Simulation summary

Task: estimate the r2SCAN + SOC result for CaAl₂Ge₂O₈ [P3̄, no. 147].
Answer: VB spin splitting 0.00 meV, valence-band linear Rashba/Dresselhaus spin-splitting coefficient 0.00 eV Å, spin splitting of the conduction band 0.00 meV and conduction-band spin-splitting coefficient α 0.00 eV Å

Q: What does r2SCAN + SOC give for ScPSe₃S [P1̄, no. 2]?
A: The VB spin splitting is 0.00 meV, the valence-band linear Rashba/Dresselhaus spin-splitting coefficient is 0.00 eV Å, the spin splitting of the conduction band is 0.00 meV and the conduction-band spin-splitting coefficient α is 0.00 eV Å.

Task: estimate the r2SCAN + SOC result for Sc₁₁Nb₃O₂₄ [P1, no. 1].
Answer: VB spin splitting 2 meV and spin splitting of the conduction band 0.00 meV

Task: estimate the r2SCAN + SOC result for Sr₄Zr₃O₁₀ [Pbca, no. 61].
Answer: VB spin splitting 0.00 meV, valence-band linear Rashba/Dresselhaus spin-splitting coefficient 0.00 eV Å, spin splitting of the conduction band 0.00 meV and conduction-band spin-splitting coefficient α 0.00 eV Å

Task: estimate the r2SCAN + SOC result for Zr2NiPdSn2 [Pm].
Answer: VB spin splitting 0.00 meV, spin splitting of the conduction band 0.00 meV and conduction-band spin-splitting coefficient α 0.09 eV Å

Task: estimate the r2SCAN + SOC result for Cs₄SnSiSe₆ [Cm, no. 8].
Answer: VB spin splitting 0.00 meV, valence-band linear Rashba/Dresselhaus spin-splitting coefficient 0.10 eV Å and spin splitting of the conduction band 0.00 meV

Task: estimate the r2SCAN + SOC result for C₁₅H₁₄Br₂N₂O₃ [P1̄, no. 2].
Answer: VB spin splitting 0.00 meV, valence-band linear Rashba/Dresselhaus spin-splitting coefficient 0.00 eV Å, spin splitting of the conduction band 0.00 meV and conduction-band spin-splitting coefficient α 0.00 eV Å

Q: What does r2SCAN + SOC give for KVO(SO₄)₂ [P2₁2₁2₁, no. 19]?
A: The VB spin splitting is 0.00 meV and the spin splitting of the conduction band is 0.00 meV.

Task: estimate the r2SCAN + SOC result for changoite (Na₂Zn(SO₄)₂·4H₂O).
Answer: VB spin splitting 0.00 meV, valence-band linear Rashba/Dresselhaus spin-splitting coefficient 0.00 eV Å, spin splitting of the conduction band 0.00 meV and conduction-band spin-splitting coefficient α 0.00 eV Å

Task: estimate the r2SCAN + SOC result for C₁₃H₁₆Br₂Zr [P1̄, no. 2].
Answer: VB spin splitting 0.00 meV, valence-band linear Rashba/Dresselhaus spin-splitting coefficient 0.00 eV Å, spin splitting of the conduction band 0.00 meV and conduction-band spin-splitting coefficient α 0.00 eV Å

Task: estimate the r2SCAN + SOC result for Ca₄PtO₆ [R3̄c, no. 167].
Answer: VB spin splitting 0.00 meV, valence-band linear Rashba/Dresselhaus spin-splitting coefficient 0.00 eV Å, spin splitting of the conduction band 0.00 meV and conduction-band spin-splitting coefficient α 0.00 eV Å

Task: estimate the r2SCAN + SOC result for C17H15BrO2S [P-1].
Answer: VB spin splitting 0.00 meV, valence-band linear Rashba/Dresselhaus spin-splitting coefficient 0.00 eV Å, spin splitting of the conduction band 0.00 meV and conduction-band spin-splitting coefficient α 0.00 eV Å

Task: estimate the r2SCAN + SOC result for In₂TiF₆ [C2/m, no. 12].
Answer: VB spin splitting 0.00 meV, valence-band linear Rashba/Dresselhaus spin-splitting coefficient 0.00 eV Å, spin splitting of the conduction band 0.00 meV and conduction-band spin-splitting coefficient α 0.00 eV Å

Q: What does r2SCAN + SOC give for LiLaHf₂N₄ [Cmcm, no. 63]?
A: The VB spin splitting is 0.00 meV, the valence-band linear Rashba/Dresselhaus spin-splitting coefficient is 0.00 eV Å, the spin splitting of the conduction band is 0.00 meV and the conduction-band spin-splitting coefficient α is 0.00 eV Å.

Q: What does r2SCAN + SOC give for PbMgSn2Cl8 [P2/m]?
A: The VB spin splitting is 0.00 meV, the valence-band linear Rashba/Dresselhaus spin-splitting coefficient is 0.00 eV Å, the spin splitting of the conduction band is 0.00 meV and the conduction-band spin-splitting coefficient α is 0.00 eV Å.

Task: estimate the r2SCAN + SOC result for CsCu2IBrCl [P21/m].
Answer: VB spin splitting 0.00 meV, valence-band linear Rashba/Dresselhaus spin-splitting coefficient 0.00 eV Å, spin splitting of the conduction band 0.00 meV and conduction-band spin-splitting coefficient α 0.00 eV Å